A Ga atom (bonded to 4 O; 3.49 Å from the defect) at interstitial H (charge -1; as H on metal; nearest metals Zn at 1.7 Å, In at 1.8 Å, Zn at 2.9 Å, Ga at 3.2 Å and In at 3.4 Å) in amorphous InGaZnO₄ quenched at 270 K/ps was studied in r²SCAN (remark: such values missed their lab check; a learned potential made the glass; usually not the lowest form at this charge; includes a lasting rearrangement of the glass; the sign means little, as η is near 1), where its gallium-71 quadrupolar coupling C_Q equals 10.5 MHz and its asymmetry η_Q of the quadrupole coupling tensor equals 0.97.